Relaxed structures from a DFT study of V on Si's site at the C core of the Lomer edge dislocation in SiC (F-43m)

They can include metastable forms and reference structures, such as a clean host or a free molecule. Learned potentials proposed many of the starting structures, and made any amorphous part.

The defect in the dipole's cell (C280Si279V, charge +1), relaxed in r2SCAN:
560
Lattice="15.3561 -15.482 -1.5404 15.3562 15.482 1.5401 0 0 12.3218" pbc="T T T"
Si 15.316 -13.82 0
C 13.917 -12.653 0
C 16.968 -12.726 0
Si 15.745 -9.399 0
Si 18.823 -9.447 -0.001
Si 12.736 -9.319 0
Si 9.729 -9.205 0
C 20.429 -8.356 -0.001
C 14.276 -8.265 0
C 17.312 -8.306 0
C 8.187 -8.195 0
C 11.27 -8.207 0
Si 6.65 -5.161 0
Si 9.725 -5.161 0
Si 12.732 -5.072 0
Si 15.726 -4.991 0
Si 18.808 -4.954 -0.001
Si 21.934 -4.902 0.007
Si 25.153 -4.903 0.007
C 8.187 -4.176 0
C 5.179 -4.058 0
C 11.196 -4.058 0
C 14.163 -3.907 0
C 17.211 -3.862 0
C 20.332 -3.794 0
C 26.755 -3.794 0
C 23.544 -3.71 0.026
Si 7.038 -1.039 0
Si 9.337 -1.039 0
Si 4.178 -0.678 0
Si 12.197 -0.678 0
Si 1.128 -0.584 0
Si 15.247 -0.584 0
Si 18.346 -0.515 -0.002
Si 28.741 -0.514 -0.002
Si 21.526 -0.343 -0.011
Si 25.561 -0.343 -0.011
C 15.068 -14.907 1.54
Si 14.074 -11.563 1.541
Si 17.121 -11.634 1.54
C 18.758 -10.563 1.54
C 15.663 -10.491 1.54
C 12.677 -10.375 1.54
Si 8.187 -7.182 1.54
Si 11.271 -7.186 1.54
Si 14.284 -7.197 1.54
Si 17.319 -7.197 1.54
Si 20.422 -7.217 1.54
Si 23.544 -7.221 1.54
C 6.641 -6.176 1.54
C 9.734 -6.176 1.54
C 12.777 -6.118 1.54
C 15.785 -6.083 1.54
C 18.863 -6.078 1.54
C 21.983 -6.046 1.54
Si 8.187 -3.174 1.54
Si 5.252 -3.016 1.54
Si 11.123 -3.016 1.54
Si 14.037 -2.823 1.54
Si 17.085 -2.762 1.54
Si 20.227 -2.675 1.54
Si 26.861 -2.675 1.54
V 23.544 -2.476 1.54
C 6.771 -2.047 1.54
C 9.603 -2.047 1.54
C 3.93 -1.758 1.54
C 12.444 -1.758 1.54
C 15.461 -1.671 1.54
C 18.548 -1.613 1.54
C 28.54 -1.612 1.54
C 21.725 -1.466 1.54
C 25.363 -1.466 1.54
Si 6.233 1.434 1.54
Si 10.142 1.434 1.54
Si 3.047 1.596 1.54
Si 13.327 1.596 1.54
Si 16.415 1.662 1.54
Si 19.434 1.763 1.54
Si 27.653 1.763 1.54
Si 22.255 2.092 1.54
Si 24.833 2.092 1.54
C 8.187 2.409 1.54
C 4.778 2.655 1.54
C 11.596 2.655 1.54
C 14.763 2.756 1.54
C 17.814 2.829 1.54
C 20.7 3.048 1.54
C 26.387 3.048 1.54
C 23.544 3.325 1.54
Si 6.62 5.94 1.54
Si 9.755 5.94 1.54
Si 12.908 6.035 1.54
Si 15.986 6.083 1.54
Si 18.994 6.163 1.54
Si 22.002 6.277 1.54
C 8.187 7.109 1.54
C 11.302 7.125 1.539
C 14.419 7.175 1.54
C 17.455 7.217 1.54
C 20.461 7.275 1.54
Si 18.998 10.41 1.54
Si 12.923 10.527 1.539
Si 16.005 10.491 1.54
C 14.52 11.62 1.54
C 17.568 11.575 1.54
Si 15.315 -13.82 3.081
C 13.917 -12.653 3.081
C 16.968 -12.726 3.081
Si 15.745 -9.399 3.081
Si 18.823 -9.447 3.081
Si 12.736 -9.319 3.081
Si 9.729 -9.206 3.081
C 20.429 -8.356 3.081
C 14.276 -8.265 3.081
C 17.312 -8.306 3.081
C 8.187 -8.195 3.081
C 11.27 -8.207 3.081
Si 6.65 -5.161 3.081
Si 9.725 -5.161 3.08
Si 12.732 -5.072 3.081
Si 15.726 -4.991 3.081
Si 18.808 -4.954 3.082
Si 21.934 -4.902 3.073
Si 25.153 -4.903 3.073
C 8.187 -4.176 3.08
C 5.179 -4.058 3.081
C 11.196 -4.058 3.08
C 14.163 -3.907 3.08
C 17.211 -3.862 3.08
C 20.332 -3.794 3.081
C 26.755 -3.794 3.081
C 23.544 -3.71 3.054
Si 7.038 -1.039 3.08
Si 9.337 -1.039 3.081
Si 4.178 -0.678 3.081
Si 12.197 -0.678 3.081
Si 1.128 -0.584 3.081
Si 15.247 -0.584 3.081
Si 18.346 -0.515 3.082
Si 28.741 -0.514 3.082
Si 21.526 -0.343 3.091
Si 25.561 -0.343 3.091
C 5.896 0.377 3.08
C 10.479 0.377 3.081
C 2.798 0.514 3.081
C 13.576 0.514 3.08
C 16.663 0.575 3.08
C 19.754 0.676 3.083
C 27.334 0.676 3.083
C 22.727 1.066 3.077
C 24.36 1.066 3.077
Si 8.187 3.574 3.08
Si 4.905 3.759 3.08
Si 11.47 3.758 3.081
Si 14.61 3.848 3.081
Si 17.657 3.918 3.081
Si 20.608 4.102 3.081
Si 26.479 4.102 3.081
Si 23.544 4.292 3.08
C 6.595 4.782 3.08
C 9.779 4.782 3.08
C 12.973 4.919 3.08
C 16.068 4.991 3.08
C 19.054 5.107 3.08
C 22.013 5.27 3.08
C 25.074 5.27 3.08
Si 11.309 8.265 3.081
Si 14.412 8.285 3.08
Si 17.447 8.285 3.08
Si 20.46 8.296 3.08
C 9.748 9.435 3.081
C 12.868 9.404 3.08
C 15.945 9.398 3.08
C 18.954 9.364 3.08
Si 14.646 12.72 3.08
Si 17.694 12.659 3.08
C 16.27 13.811 3.08
C 15.066 -14.908 4.621
Si 14.074 -11.563 4.621
Si 17.122 -11.633 4.621
C 18.759 -10.562 4.621
C 15.664 -10.49 4.621
C 12.677 -10.375 4.621
Si 8.187 -7.182 4.621
Si 11.271 -7.186 4.621
Si 14.285 -7.197 4.621
Si 17.32 -7.196 4.621
Si 20.427 -7.209 4.621
Si 23.544 -7.212 4.62
C 6.641 -6.176 4.621
C 9.734 -6.176 4.621
C 12.777 -6.118 4.621
C 15.786 -6.083 4.621
C 18.864 -6.077 4.621
C 21.986 -6.035 4.62
Si 8.187 -3.174 4.621
Si 5.251 -3.016 4.621
Si 11.123 -3.016 4.621
Si 14.039 -2.822 4.621
Si 17.091 -2.76 4.621
Si 20.248 -2.666 4.623
Si 26.84 -2.666 4.623
Si 23.544 -2.491 4.621
C 6.771 -2.047 4.621
C 9.604 -2.048 4.621
C 3.929 -1.759 4.621
C 12.445 -1.758 4.621
C 15.464 -1.671 4.621
C 18.558 -1.612 4.62
C 28.529 -1.612 4.62
C 21.765 -1.473 4.619
C 25.322 -1.473 4.619
Si 6.233 1.434 4.621
Si 10.142 1.434 4.621
Si 3.047 1.596 4.621
Si 13.328 1.596 4.621
Si 16.416 1.662 4.622
Si 19.434 1.763 4.624
Si 27.653 1.763 4.624
Si 22.254 2.089 4.623
Si 24.833 2.089 4.623
C 8.187 2.409 4.621
C 4.778 2.655 4.621
C 11.596 2.655 4.621
C 14.763 2.756 4.621
C 17.814 2.829 4.621
C 20.701 3.047 4.62
C 26.387 3.047 4.62
C 23.544 3.322 4.619
Si 6.62 5.94 4.621
Si 9.755 5.94 4.621
Si 12.908 6.035 4.621
Si 15.986 6.083 4.621
Si 18.994 6.163 4.621
Si 22.002 6.276 4.621
C 8.187 7.109 4.621
C 11.302 7.125 4.622
C 14.419 7.175 4.621
C 17.455 7.217 4.621
C 20.461 7.275 4.621
Si 18.998 10.41 4.621
Si 12.923 10.527 4.622
Si 16.005 10.491 4.621
C 14.52 11.62 4.621
C 17.568 11.575 4.621
C 23.544 -3.686 6.147
Si 15.314 -13.821 6.161
C 13.916 -12.653 6.161
C 16.968 -12.726 6.161
Si 15.746 -9.398 6.161
Si 18.825 -9.444 6.161
Si 12.737 -9.319 6.161
Si 9.729 -9.206 6.161
C 20.432 -8.352 6.162
C 14.276 -8.265 6.161
C 17.313 -8.305 6.161
C 8.187 -8.195 6.161
C 11.27 -8.208 6.161
Si 6.649 -5.161 6.161
Si 9.725 -5.161 6.161
Si 12.733 -5.072 6.161
Si 15.728 -4.99 6.161
Si 18.816 -4.949 6.161
Si 21.961 -4.876 6.159
Si 25.126 -4.876 6.159
C 8.187 -4.176 6.161
C 5.178 -4.058 6.161
C 11.197 -4.058 6.161
C 14.164 -3.907 6.161
C 17.214 -3.861 6.161
C 20.337 -3.79 6.16
C 26.75 -3.79 6.16
Si 7.038 -1.039 6.161
Si 9.337 -1.039 6.161
Si 4.177 -0.678 6.161
Si 12.197 -0.678 6.161
Si 1.127 -0.584 6.161
Si 15.248 -0.584 6.161
Si 18.351 -0.515 6.162
Si 28.736 -0.515 6.162
Si 21.542 -0.355 6.165
Si 25.545 -0.356 6.165
C 5.896 0.377 6.161
C 10.479 0.377 6.161
C 2.798 0.514 6.161
C 13.577 0.514 6.161
C 16.665 0.574 6.161
C 19.76 0.672 6.162
C 27.328 0.673 6.161
C 22.726 1.068 6.161
C 24.361 1.068 6.161
Si 8.187 3.574 6.161
Si 4.906 3.759 6.161
Si 11.469 3.759 6.161
Si 14.609 3.848 6.162
Si 17.657 3.918 6.162
Si 20.609 4.102 6.161
Si 26.479 4.102 6.161
Si 23.544 4.29 6.161
C 6.596 4.783 6.162
C 9.779 4.783 6.162
C 12.972 4.92 6.162
C 16.067 4.991 6.161
C 19.054 5.107 6.161
C 22.013 5.269 6.161
C 25.074 5.269 6.161
Si 11.304 8.272 6.161
Si 14.411 8.286 6.162
Si 17.446 8.285 6.161
Si 20.46 8.296 6.161
C 9.745 9.446 6.16
C 12.867 9.405 6.162
C 15.945 9.399 6.161
C 18.954 9.364 6.161
Si 14.64 12.722 6.162
Si 17.692 12.66 6.161
C 16.267 13.811 6.161
C 15.066 -14.908 7.701
Si 14.074 -11.563 7.701
Si 17.122 -11.633 7.701
C 18.759 -10.561 7.701
C 15.664 -10.49 7.701
C 12.677 -10.375 7.701
Si 8.187 -7.182 7.701
Si 11.272 -7.186 7.701
Si 14.285 -7.196 7.701
Si 17.322 -7.194 7.701
Si 20.433 -7.203 7.701
Si 23.544 -7.206 7.701
C 6.641 -6.176 7.701
C 9.734 -6.176 7.701
C 12.777 -6.118 7.701
C 15.787 -6.083 7.701
C 18.866 -6.074 7.701
C 21.99 -6.029 7.701
Si 8.187 -3.174 7.701
Si 5.251 -3.016 7.701
Si 11.124 -3.016 7.701
Si 14.039 -2.822 7.701
Si 17.093 -2.759 7.701
Si 20.251 -2.665 7.701
Si 26.836 -2.665 7.701
Si 23.544 -2.52 7.701
C 6.771 -2.048 7.701
C 9.604 -2.048 7.701
C 3.929 -1.759 7.701
C 12.445 -1.759 7.701
C 15.464 -1.671 7.701
C 18.558 -1.612 7.701
C 28.529 -1.612 7.701
C 21.769 -1.477 7.701
C 25.318 -1.477 7.701
Si 6.233 1.434 7.701
Si 10.142 1.434 7.701
Si 3.047 1.596 7.701
Si 13.328 1.596 7.701
Si 16.417 1.661 7.701
Si 19.436 1.761 7.701
Si 27.651 1.761 7.701
Si 22.254 2.089 7.701
Si 24.833 2.089 7.701
C 8.187 2.409 7.701
C 4.779 2.655 7.701
C 11.596 2.655 7.701
C 14.763 2.756 7.701
C 17.815 2.829 7.701
C 20.7 3.048 7.701
C 26.387 3.048 7.701
C 23.544 3.323 7.701
Si 6.621 5.944 7.701
Si 9.754 5.944 7.701
Si 12.906 6.037 7.702
Si 15.985 6.084 7.701
Si 18.994 6.163 7.701
Si 22.002 6.276 7.701
C 8.187 7.114 7.701
C 11.299 7.13 7.702
C 14.418 7.176 7.702
C 17.455 7.217 7.701
C 20.461 7.274 7.701
Si 18.998 10.41 7.701
Si 12.916 10.532 7.702
Si 16.002 10.492 7.701
C 14.517 11.621 7.701
C 17.567 11.575 7.701
Si 15.315 -13.82 9.24
C 13.917 -12.653 9.241
C 16.968 -12.726 9.241
Si 15.746 -9.398 9.241
Si 18.825 -9.444 9.241
Si 12.737 -9.319 9.241
Si 9.729 -9.205 9.241
C 20.432 -8.352 9.241
C 14.276 -8.265 9.241
C 17.313 -8.305 9.241
C 8.187 -8.195 9.241
C 11.27 -8.207 9.241
Si 6.649 -5.161 9.241
Si 9.725 -5.161 9.241
Si 12.733 -5.072 9.241
Si 15.728 -4.99 9.241
Si 18.816 -4.949 9.241
Si 21.961 -4.876 9.243
Si 25.126 -4.876 9.243
C 8.187 -4.176 9.241
C 5.178 -4.058 9.241
C 11.197 -4.058 9.241
C 14.164 -3.907 9.241
C 17.214 -3.861 9.241
C 20.337 -3.79 9.242
C 26.75 -3.79 9.242
Si 7.038 -1.039 9.241
Si 9.337 -1.039 9.241
Si 4.177 -0.678 9.241
Si 12.197 -0.678 9.241
Si 1.127 -0.584 9.241
Si 15.248 -0.584 9.241
Si 18.351 -0.515 9.24
Si 28.736 -0.515 9.24
Si 21.542 -0.355 9.237
Si 25.545 -0.356 9.237
C 5.896 0.377 9.241
C 10.479 0.377 9.241
C 2.798 0.514 9.242
C 13.577 0.514 9.241
C 16.665 0.574 9.241
C 19.76 0.672 9.241
C 27.328 0.673 9.241
C 22.726 1.069 9.242
C 24.361 1.068 9.242
Si 8.187 3.575 9.241
Si 4.906 3.76 9.241
Si 11.468 3.76 9.241
Si 14.609 3.849 9.241
Si 17.657 3.919 9.241
Si 20.609 4.102 9.241
Si 26.479 4.102 9.241
Si 23.544 4.29 9.241
C 6.596 4.784 9.241
C 9.779 4.784 9.241
C 12.971 4.92 9.241
C 16.067 4.992 9.241
C 19.054 5.107 9.241
C 22.013 5.269 9.242
C 25.074 5.269 9.242
Si 11.298 8.279 9.241
Si 14.409 8.288 9.241
Si 17.446 8.286 9.241
Si 20.459 8.296 9.241
C 12.865 9.407 9.241
C 15.944 9.399 9.241
C 18.954 9.364 9.241
C 9.741 9.453 9.241
Si 14.638 12.723 9.241
Si 17.692 12.66 9.241
C 16.267 13.811 9.241
C 23.544 -3.686 9.255
C 15.068 -14.907 10.781
Si 14.074 -11.563 10.781
Si 17.122 -11.633 10.781
C 18.759 -10.562 10.781
C 15.664 -10.491 10.781
C 12.677 -10.375 10.781
Si 8.187 -7.182 10.782
Si 11.271 -7.186 10.781
Si 14.285 -7.197 10.781
Si 17.32 -7.196 10.781
Si 20.427 -7.21 10.781
Si 23.544 -7.212 10.782
C 6.641 -6.176 10.782
C 9.734 -6.176 10.782
C 12.777 -6.118 10.781
C 15.786 -6.083 10.781
C 18.864 -6.077 10.781
C 21.986 -6.035 10.782
Si 8.187 -3.174 10.782
Si 5.251 -3.016 10.782
Si 11.123 -3.016 10.782
Si 14.039 -2.822 10.781
Si 17.091 -2.76 10.781
Si 20.248 -2.666 10.779
Si 26.839 -2.667 10.779
Si 23.544 -2.491 10.781
C 6.771 -2.047 10.782
C 9.604 -2.048 10.782
C 3.929 -1.759 10.782
C 12.445 -1.759 10.782
C 15.464 -1.671 10.782
C 18.558 -1.612 10.782
C 28.529 -1.612 10.782
C 21.765 -1.473 10.783
C 25.322 -1.473 10.783
Si 6.233 1.434 10.781
Si 10.142 1.434 10.781
Si 3.048 1.597 10.781
Si 13.327 1.596 10.781
Si 16.416 1.662 10.781
Si 19.434 1.763 10.778
Si 27.653 1.763 10.778
Si 22.254 2.089 10.779
Si 24.833 2.089 10.779
C 8.187 2.409 10.781
C 4.779 2.655 10.781
C 11.596 2.655 10.781
C 14.763 2.756 10.781
C 17.814 2.829 10.781
C 20.7 3.047 10.782
C 26.387 3.047 10.782
C 23.544 3.322 10.783
Si 6.621 5.944 10.781
Si 9.754 5.944 10.781
Si 12.906 6.037 10.781
Si 15.985 6.084 10.781
Si 18.994 6.163 10.781
Si 22.002 6.277 10.781
C 8.187 7.114 10.782
C 11.299 7.13 10.781
C 14.418 7.176 10.781
C 17.455 7.217 10.781
C 20.461 7.275 10.781
Si 18.998 10.41 10.781
Si 12.915 10.532 10.781
Si 16.002 10.492 10.781
C 14.517 11.621 10.782
C 17.567 11.575 10.782
C 5.896 0.377 12.322
C 10.479 0.377 12.322
C 2.798 0.514 12.322
C 13.576 0.514 12.322
C 16.663 0.575 12.322
C 19.754 0.675 12.319
C 27.334 0.676 12.319
C 22.727 1.066 12.325
C 24.36 1.066 12.325
Si 8.187 3.574 12.321
Si 4.906 3.759 12.321
Si 11.469 3.759 12.321
Si 14.609 3.848 12.321
Si 17.657 3.918 12.321
Si 20.608 4.102 12.321
Si 26.479 4.102 12.321
Si 23.544 4.292 12.322
C 6.596 4.783 12.321
C 9.779 4.783 12.321
C 12.972 4.92 12.321
C 16.067 4.991 12.322
C 19.054 5.107 12.322
C 22.013 5.27 12.322
C 25.074 5.27 12.322
Si 11.304 8.272 12.322
Si 14.411 8.286 12.321
Si 17.446 8.285 12.322
Si 20.459 8.296 12.322
C 9.745 9.446 12.323
C 12.867 9.405 12.321
C 15.945 9.399 12.322
C 18.954 9.364 12.322
Si 14.64 12.722 12.321
Si 17.692 12.66 12.322
C 16.267 13.811 12.322
